Simulation summary

| Formula | Case | Method | Vibrational frequency in the harmonic approximation [cm^-1] |
|---|---|---|---|
| 2×1 Si(001) surface (clean except at the reaction site) | band of the Ge-Cl stretch of Cl bonded to Ge (one mode per cell) at the reacting site before the step H* + Cl* → HCl(g) (at the two atoms of one dimer (Si-H and Ge-Cl)), 2.4 nm² supercell | rev-vdW-DF2 | 362 |